Calculated properties

- RbF3 (Pnnm, orthorhombic): r2SCAN+rVV10 signed distance to the hull of all other phases (positive above) 29 meV/atom
- AgTe2 (Pa-3, cubic): DFT (r2SCAN) signed distance to the hull of all other phases (positive above) 16 meV/atom, electronic density of states at the Fermi level N(EF) 0.59 per eV per atom
- K3BAs2 (C2/c, monoclinic): r2SCAN+rVV10 signed distance to the hull of all other phases (positive above) 22 meV/atom
- Au3TlSi (P4/nmm): DFT (r2SCAN) signed distance to the hull of all other phases (positive above) 40 meV/atom
- PbSO4 (P3221, trigonal): DFT (r2SCAN) signed distance to the hull of all other phases (positive above) 25 meV/atom
- Cu3Ga3Se4S2 (C2, monoclinic): hybrid DFT (HSE06) signed distance to the hull of all other phases (positive above) 11 meV/atom
- FrLaO2 (P63/mmc, hexagonal): hybrid DFT (HSE06) signed distance to the hull of all other phases (positive above) -14 meV/atom
- Si(OH)2F2 (P21/c): r2SCAN+rVV10 signed distance to the hull of all other phases (positive above) 9 meV/atom